{"formula": "reaction HCl* → Cl* + H* on Ru/Si-terminated CsCl-type RuSi(110) precovered with 6.2 P per nm²", "case": "lateral cell area: 0.97 nm²", "xc": "RPBE//rev-vdW-DF2", "forward barrier Ea,fwd, referenced to the adsorbed reactant [eV]": 0.44, "transition-state energy relative to the gas-phase reactant [eV]": 0.54}
{"formula": "Hf0.5Zr0.5O2:Ba,W (3.12 and 3.12 cat%, respectively) in the monoclinic P21/c phase", "case": "no applied stress, one SQS realization with cell contents Hf15Zr15BaWO64", "xc": "DFT (LDA)", "remark": "not checked against measurements", "total energy difference with respect to the polar Pca2_1 polymorph [meV per formula unit]": -33.3}
{"formula": "amorphous Ga-Zn oxide (Ga:Zn = 1:2)", "case": "O atom (bonded to 4 Zn; 3.20 Å from the defect) at interstitial H (charge +1; as a hydroxyl; nearest metals Ga at 2.5 Å, Zn at 2.5 Å, Zn at 2.8 Å, Ga at 3.0 Å and Zn at 3.3 Å)", "xc": "DFT (r2SCAN)", "remark": "not checked against measurements; a learned potential made the glass; includes a lasting rearrangement of the glass; without the cell's charged background, about 0.2 eV higher per unit of positive charge; with the core hole its sign may differ", "initial-state O 1s core-level shift (CLS) from the mean O binding energy in the defect-free film [eV]": 0.26, "initial-state O 1s core-level shift (CLS) from the same atom's binding energy in the pristine structure [eV]": 0.06}
{"formula": "e + MoO2Cl2(OH2) → Cl + MoO2Cl(OH2)+ + 2e (dissociative ionization, gas phase)", "xc": "CCSD(T)//ωB97X-D3(BJ)", "remark": "not checked against measurements; some of this molecule's thresholds have a large triples correction", "thermochemical threshold at 0 K [eV]": 11.30}
{"formula": "fluorinated wurtzite ZnO(10-10), with 11.9 F per nm²", "case": "F atom (in F5Mo; bonded to Mo, and to Zn of the surface; F-Mo 2.09 Å, F-surface Zn 1.91 Å) of reacted MoF6 (split into F5MoO (with O from the slab, on Zn) and F (on Zn)), coverage 0.75 per nm²", "xc": "HSE06 ΔSCF on r2SCAN+rVV10 geometries", "remark": "its lab check passed, but had no case like this; the surface is metastable, as it has a lower form; other products may be lower", "F 1s BE (vs. E_vac of the adsorbate-free surface, one-point calibration to experiment) [eV]": 691.51}
{"formula": "bare Ru(0001)", "case": "one impact of a neutral 15 eV Ar atom, incident along the normal, on a line that passes 0.77 Å from Ru at the top and 1.30 Å from Ru 2.0 Å below the top, slab at 0 K, at the moment of the greatest force on the projectile", "xc": "DFT (r2SCAN)", "remark": "not checked against measurements; one trajectory, not a mean", "potential energy V (zero for the slab at rest with the projectile far away) [eV]": 10.05}
{"formula": "near-interface oxygen interstitial in SiO2/4H-SiC(11-20)", "case": "located 3.5 Å inside the amorphous SiO2 layer from interface 1, coordinated by 1 O + 1 Si at charge +1 and by 2 Si at charge -2", "xc": "DFT (r2SCAN)", "remark": "one site in one model; shallow levels aren't counted; its depth differs with its charge", "thermodynamically stable charge state with EF at the 4H-SiC valence band maximum [e]": 0.00, "most stable charge state when EF lies at the CBM of 4H-SiC [e]": -2}
{"formula": "TiSi2", "sg": "Cmcm, #63", "case": "N_i-V_Ti complex", "xc": "r2SCAN + defect scattering theory", "remark": "not checked against measurements", "orientationally averaged specific residual resistivity (dilute limit) [μΩ cm per at.%]": 83.6, "specific residual resistivity along the a axis (dilute limit) [μΩ cm per at.%]": 67.5, "b-axis residual resistivity per atomic percent in the dilute limit [μΩ cm per at.%]": 140, "specific residual resistivity along the c axis (dilute limit) [μΩ cm per at.%]": 43.2}
{"formula": "CH3CH(CH3)OH* → CH3CH(CH3)O* + H* on EtCp-precovered Mo(110) (2.3 EtCp/nm²)", "case": "lateral cell area: 1.75 nm²", "xc": "harmonic transition-state theory on RPBE//rev-vdW-DF2", "remark": "any barrier to entering the layer is left out; may be too fast, as any rise to the separated fragments isn't counted", "common logarithm of the reaction probability per surface collision from the gas phase at 300 °C, layer blocking not included": -12.6}
{"formula": "Ta2AlC", "sg": "P63/mmc, #194", "case": "K diffusing by the vacancy mechanism, substitutional on the Al site, paired with V_Al", "xc": "DFT (r2SCAN)", "remark": "this method missed its lab check; diffusion in real samples may be far faster", "Ea for diffusion, equilibrium cv, vs. bulk Al [eV]": 3.43}
{"formula": "hydroxyl-covered (0001) face of alpha-Al2O3 bearing 15.3 bridged OH groups per square nanometre", "case": "N atom (in C10H24N3W; bonded to C and W; accepting an H bond from O; one of 2 alike) of the adsorbed product of the step O-H* + W(NtBu)2(NMe2)2 → O-W(NtBu)2(NMe2)* + HNMe2, coverage 0.73 × 10¹⁴ cm⁻²", "xc": "r2SCAN on r2SCAN+rVV10 geometries", "remark": "the product may have lower forms", "Bader charge on N in the ground state [e]": -1.22, "Bader atomic charge q(N) in the core-hole final state, hole charge counted [e]": -1.13, "number of electrons gained by the adsorbate on core-hole formation from Bader analysis, which overestimates the charge transfer": 0.21, "difference between the highest and lowest initial-state N 1s shifts of like atoms [eV]": 0.20}
{"formula": "SiO2/Si0.75Ge0.25(001) strained to Si", "case": "Si atom (bonded to 3 Si at 2.35 to 2.54 Å; 2.1 Å from the defect's centre; 6.2 Å into the Si0.75Ge0.25 from the interface) at a Ge vacancy (charge 0; 7.7 Å into the Si0.75Ge0.25 from the interface) in a stack", "xc": "r2SCAN ΔSCF on HSE06 geometries", "remark": "atoms' shifts narrowly missed their lab check; one small model of the interface; the alloy is an ordered stand-in; the frozen core made Si's shifts 12% too large in test molecules", "Si 2p CLS vs. the mean BE in the defect-free Si0.75Ge0.25 interior [eV]": -0.10}